When CoVO$_{4}$ (100) (space group Cmcm) (8.1 Å film) is calculated with HISS, the computed VBM–CBM gap is 3.24 eV.
We ran optB88-vdW on Na$_{5}$H$_{4}$F (110) (space group C2/m) (9.5 Å film) and found that its computed VBM–CBM gap is 3.01 eV.
We ran LDA on Sr$_{2}$Zn$_{6}$In (space group P-3m1) and found that its computed VBM–CBM gap is 0.00 eV.
We ran HSE06 on Sr$_{2}$RhZn (space group R3m) and found that its computed VBM–CBM gap is 0.00 eV.